Formula, Case, Method, Remark, Quadrupole coupling eQVzz/h of ⁷³Ge [MHz], Net spin on the atom (in its Voronoi cell) [electrons]
hexagonal germanium dioxide, "Al substituting for Ge adjacent to P substituting for Ge (AlGe–PGe), charge +1, spin 1/2, about C1 symmetry, nucleus: Ge with 4 O at 1.72 to 1.75 Å, 3.48 Å from the atom with the most spin", PBEsol on HSE06 geometries, "HSE06, which gave the structure, may spread the hole too far", 9.90, -0.002